DFT results

formula & space group & experiment & theory & calculated energy band gap [eV] \\
\hline
AgAlGeSe$_{4}$ & I$\bar{4}$ & AgAlGeSe4 (phase not stated): optical gap 2.02 eV (298 K) & r²SCAN & 1.8 \\